Pt3PbSn5 (Imm2); r2SCAN meta-GGA; energy of formation -0.40 eV per atom
Bi2(SO3)(SO4)2 (Cc); r2SCAN meta-GGA; energy of formation -1.41 eV per atom
MgSiSe3 (Cmc21); rev-vdW-DF2; energy of formation -0.73 eV per atom
KSn2I4Br (Cmcm); r2SCAN meta-GGA; energy of formation -0.85 eV per atom
Pb2Os2O7 (Fd-3m); r2SCAN meta-GGA; energy of formation -1.18 eV per atom
Rb2Mg17Te18 (P-4m2); r2SCAN+rVV10; energy of formation -1.04 eV per atom
wurtzite-derived Mg2PN3; r2SCAN+rVV10; energy of formation -1.18 eV per atom
NaLi4CuAs2 (Cc); r2SCAN meta-GGA; energy of formation -0.62 eV per atom
Mg3Pt6Ga2Pb (I4/mmm); r2SCAN meta-GGA; energy of formation -0.73 eV per atom
AlSi2B2O5N2(OH) (C2); r2SCAN meta-GGA; energy of formation -2.39 eV per atom
BeSi2Te (R3m); r2SCAN+rVV10; energy of formation -0.08 eV per atom
rock-salt MgSe (Fm-3m); r2SCAN+rVV10; energy of formation -1.47 eV per atom [experiment: formation enthalpy -272 kJ/mol (NaCl type (B1), 298 K)]
Ti3Ru3AlPb (I4/mmm), non-spin-polarized; r2SCAN meta-GGA; energy of formation -0.60 eV per atom
Ti11Si6Te2 (Cmce); r2SCAN meta-GGA; energy of formation -0.80 eV per atom
Mg3N2 (Amm2); r2SCAN meta-GGA; energy of formation -0.78 eV per atom [experiment: Mg3N2 (Ia-3): formation enthalpy -0.956 eV/atom (298 K)]
Ti2CO (Fd-3m); r2SCAN meta-GGA; energy of formation -1.96 eV per atom